Calculated properties

IrRhW2 (#25); r²SCAN; heat of formation: -0.2 eV per atom